DFT results

Within r2SCAN+D3(BJ), ReWMo₂P₄I₄ (Pm) (remark: doubtful: the cell and its end members may not have kept one structure) is found to have a ΔE_mix vs. Pmc21 WMoP₂I₂ and Pmc21 ReMoP₂I₂ of -0.285 meV per atom.